First-principles data

Task: estimate the PBEsol+DMFT result for BaVNiP2 (space group I-4m2, No. 119).
Answer: largest lasting moment of a d shell in the paramagnet 0.761 μB, largest instantaneous moment of a d shell 1.990 μB and mass enhancement of the quasiparticles 1.685

Task: estimate the PBEsol+DMFT result for Cs2PdH6 (space group Fm-3m, No. 225).
Answer: largest lasting moment of a d shell in the paramagnet 0.000 μB and largest instantaneous moment of a d shell 0.833 μB

Task: estimate the PBEsol+DMFT result for YCo2P2 (space group I4/mmm, No. 139) (-1.6% (100) biaxial strain).
Answer: largest lasting moment of a d shell in the paramagnet 0.345 μB, largest instantaneous moment of a d shell 1.375 μB and mass enhancement of the quasiparticles 1.645

Task: estimate the PBEsol+DMFT result for MnZrF6 (space group R-3).
Answer: largest lasting moment of a d shell in the paramagnet 4.911 μB and largest instantaneous moment of a d shell 4.920 μB

Task: estimate the PBEsol+DMFT result for FePtNi10 (space group C2/m, No. 12).
Answer: largest lasting moment of a d shell in the paramagnet 2.767 μB and largest instantaneous moment of a d shell 2.932 μB

Task: estimate the PBEsol+DMFT result for Ta2CrFe (space group Fm-3m, No. 225).
Answer: largest lasting moment of a d shell in the paramagnet 0.236 μB, largest instantaneous moment of a d shell 1.772 μB and mass enhancement of the quasiparticles 1.282

Task: estimate the PBEsol+DMFT result for TiAuZn4 (space group P6/mmm) (on the lattice of ZrAuZn4).
Answer: largest lasting moment of a d shell in the paramagnet 0.461 μB, largest instantaneous moment of a d shell 1.852 μB and mass enhancement of the quasiparticles 1.309

Q: What does PBEsol+DMFT give for Hf2ZrRh (space group P4/mmm, No. 123)?
A: The largest lasting moment of a d shell in the paramagnet is 0.094 μB, the largest instantaneous moment of a d shell is 1.231 μB and the mass enhancement of the quasiparticles is 1.025.

Q: What does PBEsol+DMFT give for LaRu2SiAs (space group I4mm, No. 107)?
A: The largest lasting moment of a d shell in the paramagnet is 0.000 μB, the largest instantaneous moment of a d shell is 1.448 μB and the mass enhancement of the quasiparticles is 1.076.

Task: estimate the PBEsol+DMFT result for LaPdMnGe2 (space group I-4m2, No. 119).
Answer: largest lasting moment of a d shell in the paramagnet 3.511 μB and largest instantaneous moment of a d shell 3.665 μB

Task: estimate the PBEsol+DMFT result for Rh2Ni2Mg3In (space group Fmmm, No. 69) (-3% (100) biaxial strain).
Answer: largest lasting moment of a d shell in the paramagnet 0.049 μB, largest instantaneous moment of a d shell 1.002 μB and mass enhancement of the quasiparticles 1.182

Task: estimate the PBEsol+DMFT result for Ti2V2N3 (space group C2/m, No. 12).
Answer: largest lasting moment of a d shell in the paramagnet 0.259 μB, largest instantaneous moment of a d shell 1.829 μB and mass enhancement of the quasiparticles 1.321

Task: estimate the PBEsol+DMFT result for low-temperature orthorhombic La2CuO4.
Answer: largest lasting moment of a d shell in the paramagnet 0.785 μB and largest instantaneous moment of a d shell 0.916 μB

Q: What does PBEsol+DMFT give for MnRuSn4 (space group I422, No. 97)?
A: The largest lasting moment of a d shell in the paramagnet is 2.995 μB and the largest instantaneous moment of a d shell is 3.253 μB.

Q: What does PBEsol+DMFT give for Cr3Ir (space group Pm-3n)?
A: The largest lasting moment of a d shell in the paramagnet is 0.483 μB, the largest instantaneous moment of a d shell is 2.060 μB and the mass enhancement of the quasiparticles is 1.444.

Q: What does PBEsol+DMFT give for MnFeInGa (space group Pmmm, No. 47)?
A: The largest lasting moment of a d shell in the paramagnet is 2.957 μB and the largest instantaneous moment of a d shell is 3.237 μB.

Task: estimate the PBEsol+DMFT result for Co2AlGa2 (space group P-3m1, No. 164).
Answer: largest lasting moment of a d shell in the paramagnet 0.205 μB, largest instantaneous moment of a d shell 1.359 μB and mass enhancement of the quasiparticles 1.402

Q: What does PBEsol+DMFT give for HfTaNi2Ge4 (space group P4mm, No. 99)?
A: The largest lasting moment of a d shell in the paramagnet is 0.147 μB, the largest instantaneous moment of a d shell is 1.003 μB and the mass enhancement of the quasiparticles is 1.230.

Q: What does PBEsol+DMFT give for NiCuAs2 (space group P-3m1, No. 164)?
A: The largest lasting moment of a d shell in the paramagnet is 0.040 μB, the largest instantaneous moment of a d shell is 1.002 μB and the mass enhancement of the quasiparticles is 1.080.

Q: What does PBEsol+DMFT give for MnPtF6 (space group R-3, No. 148)?
A: The largest lasting moment of a d shell in the paramagnet is 4.881 μB and the largest instantaneous moment of a d shell is 4.893 μB.

Task: estimate the PBEsol+DMFT result for SrTiO3 (space group R-3, No. 148).
Answer: largest lasting moment of a d shell in the paramagnet 0.051 μB and largest instantaneous moment of a d shell 1.165 μB

Q: What does PBEsol+DMFT give for KLi3TiS4 (space group P-43m, No. 215)?
A: The largest lasting moment of a d shell in the paramagnet is 0.000 μB and the largest instantaneous moment of a d shell is 1.495 μB.

Task: estimate the PBEsol+DMFT result for CoSi2 (space group I4/mcm, No. 140).
Answer: largest lasting moment of a d shell in the paramagnet 0.061 μB, largest instantaneous moment of a d shell 1.320 μB and mass enhancement of the quasiparticles 1.155

Q: What does PBEsol+DMFT give for Sc2TiMnAu8 (space group I4/mmm)?
A: The largest lasting moment of a d shell in the paramagnet is 3.972 μB and the largest instantaneous moment of a d shell is 4.052 μB.

Task: estimate the PBEsol+DMFT result for NdFeSi3 (space group Fmm2, No. 42).
Answer: largest lasting moment of a d shell in the paramagnet 0.131 μB, largest instantaneous moment of a d shell 1.615 μB and mass enhancement of the quasiparticles 1.170

Task: estimate the PBEsol+DMFT result for BaTiO3 (space group R-3, No. 148).
Answer: largest lasting moment of a d shell in the paramagnet 0.000 μB and largest instantaneous moment of a d shell 1.177 μB

Task: estimate the PBEsol+DMFT result for TiHf2 (space group Cmmm, No. 65).
Answer: largest lasting moment of a d shell in the paramagnet 0.391 μB and largest instantaneous moment of a d shell 1.686 μB

Q: What does PBEsol+DMFT give for Ti3VC2Sn2 (space group P3m1, No. 156)?
A: The largest lasting moment of a d shell in the paramagnet is 0.314 μB, the largest instantaneous moment of a d shell is 1.841 μB and the mass enhancement of the quasiparticles is 1.202.

Q: What does PBEsol+DMFT give for rutile RuO2?
A: The largest lasting moment of a d shell in the paramagnet is 0.681 μB, the largest instantaneous moment of a d shell is 1.671 μB and the mass enhancement of the quasiparticles is 1.724.

Task: estimate the PBEsol+DMFT result for ordered Mo0.5W0.5Pt5 (space group C2/m, No. 12).
Answer: largest lasting moment of a d shell in the paramagnet 0.305 μB, largest instantaneous moment of a d shell 1.821 μB and mass enhancement of the quasiparticles 1.046

Q: What does PBEsol+DMFT give for ZrWV2 (space group Fm-3m, No. 225)?
A: The largest lasting moment of a d shell in the paramagnet is 0.552 μB, the largest instantaneous moment of a d shell is 1.951 μB and the mass enhancement of the quasiparticles is 1.366.

Q: What does PBEsol+DMFT give for VMnIn2 (space group F-43m, No. 216)?
A: The largest lasting moment of a d shell in the paramagnet is 3.638 μB and the largest instantaneous moment of a d shell is 3.746 μB.